Computed values

a-Ga-Zn-O (cation ratio Ga:Zn = 2:1), O atom (neighbours Ga at 1.85 Å (which has 4 O), Ga at 1.92 Å (4 O), Zn at 1.95 Å (3 O); 1.98 Å from the defect) at an O vacancy (charge +2; the missing O was bonded to 2 Ga and 1 Zn; nearest metals Ga at 2.3 Å, Zn at 2.3 Å, Ga at 2.4 Å, Ga at 3.1 Å and Ga at 3.4 Å) | r2SCAN with half a core hole (remark: such values missed their lab check; a learned potential made the glass) | shift of the onset of the O K-edge absorption (relative to the same atom without the defect): 0.32 eV | shift of the centroid of the O K-edge absorption (relative to the same atom without the defect): -0.18 eV
a-In–Ga–Zn–O with cation ratio In:Ga:Zn = 2:3:1, O atom (of those within 4 Å) whose 1s level changes most at an O vacancy (charge 0) | r2SCAN with half a core hole (remark: such values missed their lab check; a learned potential made the glass; some sites may ionize in a larger cell; some sites include a lasting rearrangement of the glass) | shift of the onset of the O K-edge absorption (relative to the same atom without the defect, mean over the 3 sites where it's bonded to 3 In and 1 Zn): -0.56 eV | shift of the onset of the O K-edge absorption (relative to the same atom without the defect, mean over the 5 sites where it's bonded to 1 In and 2 Ga): -0.58 eV | shift of the onset of the O K-edge absorption (relative to the same atom without the defect, mean over the 4 sites where it's bonded to 1 In, 1 Ga and 1 Zn): -0.23 eV | shift of the centroid of the O K-edge absorption (relative to the same atom without the defect, mean over 32 sites): -0.12 eV | shift of the centroid of the O K-edge absorption (relative to the same atom without the defect, lowest of 32 sites): -0.95 eV | shift of the centroid of the O K-edge absorption (relative to the same atom without the defect, highest of 32 sites): 0.41 eV
a-In–Ga–Zn–O with cation ratio In:Ga:Zn = 2:1:3, O atom (of a hydroxyl; neighbours In at 2.12 Å (which has 5 O), Zn at 2.24 Å (5 O), In at 2.28 Å (6 O); H at 1.009 Å; 1.01 Å from the defect) at interstitial H (charge +1; as a hydroxyl; nearest metals Zn at 2.5 Å, In at 2.7 Å, In at 2.7 Å, In at 2.7 Å and Zn at 2.9 Å) | LAK with a full core hole on r2SCAN geometries (remark: such values missed their lab check; a learned potential made the glass; includes a lasting rearrangement of the glass) | shift of the onset of the O K-edge absorption (relative to the same atom without the defect): 1.84 eV | shift of the centroid of the O K-edge absorption (relative to the same atom without the defect): 1.26 eV
a-In-Ga-O (cation ratio In:Ga = 1:5), O atom (neighbours Ga at 1.86 Å (which has 4 O), Ga at 1.90 Å (4 O), Ga at 1.92 Å (4 O); 3.82 Å from the defect) at an O vacancy (charge +2; the missing O was bonded to 1 In and 2 Ga; nearest metals In at 1.9 Å, Ga at 2.0 Å, Ga at 2.6 Å, Ga at 2.7 Å and In at 3.3 Å) | r2SCAN with half a core hole (remark: such values missed their lab check; a learned potential made the glass; includes a lasting rearrangement of the glass) | shift of the onset of the O K-edge absorption (relative to the same atom without the defect): 0.73 eV | shift of the centroid of the O K-edge absorption (relative to the same atom without the defect): -0.07 eV
a-Ga-Zn-O (cation ratio Ga:Zn = 1:5), O atom (of a hydroxyl; neighbours Ga at 1.93 Å (which has 4 O), Zn at 2.13 Å (4 O), Zn at 2.19 Å (4 O); H at 0.993 Å; 0.99 Å from the defect) at interstitial H (charge +1; as a hydroxyl; nearest metals Zn at 2.4 Å, Ga at 2.5 Å, Zn at 2.6 Å, Ga at 2.6 Å and Zn at 2.8 Å) | r2SCAN with half a core hole (remark: such values missed their lab check; a learned potential made the glass) | shift of the onset of the O K-edge absorption (relative to the same atom without the defect): 2.16 eV | shift of the centroid of the O K-edge absorption (relative to the same atom without the defect): 1.13 eV
amorphous In-Ga-Zn oxide (In:Ga:Zn = 3:1:1), O atom (neighbours Ga at 1.84 Å (which has 4 O), Zn at 2.04 Å (5 O), Zn at 2.17 Å (4 O), In at 2.22 Å (4 O); 2.71 Å from the defect) at an O vacancy (charge 0; the missing O was bonded to 2 In and 2 Zn; nearest metals In at 1.6 Å, In at 1.8 Å, Zn at 2.3 Å, Zn at 2.5 Å and Zn at 3.2 Å) | r2SCAN with half a core hole (remark: such values missed their lab check; a learned potential made the glass; includes a lasting rearrangement of the glass) | shift of the onset of the O K-edge absorption (relative to the same atom without the defect): -0.55 eV | shift of the centroid of the O K-edge absorption (relative to the same atom without the defect): -0.24 eV
a-Ga-Zn-O (cation ratio Ga:Zn = 1:1), O atom (of a hydroxyl; neighbours Zn at 1.92 Å (which has 4 O), Zn at 2.11 Å (4 O), Zn at 2.21 Å (4 O); H at 0.976 Å; 0.98 Å from the defect) at interstitial H (charge +1; as a hydroxyl; nearest metals Zn at 2.4 Å, Zn at 2.4 Å, Zn at 2.4 Å, Zn at 2.7 Å and Ga at 2.7 Å) | LAK with a full core hole on r2SCAN geometries (remark: such values missed their lab check; a learned potential made the glass) | shift of the onset of the O K-edge absorption (relative to the same atom without the defect): 2.09 eV | shift of the centroid of the O K-edge absorption (relative to the same atom without the defect): 0.98 eV
amorphous Ga2O3, O atom (neighbours Ga at 1.89 Å (which has 4 O), Ga at 1.93 Å (4 O), Ga at 1.98 Å (4 O); 2.02 Å from the defect) at an O vacancy (charge +2; the missing O was bonded to 3 Ga; nearest metals Ga at 2.3 Å, Ga at 2.3 Å, Ga at 2.5 Å, Ga at 3.1 Å and Ga at 3.1 Å) | r2SCAN with half a core hole (remark: such values missed their lab check; a learned potential made the glass) | shift of the onset of the O K-edge absorption (relative to the same atom without the defect): 0.24 eV | shift of the centroid of the O K-edge absorption (relative to the same atom without the defect): -0.45 eV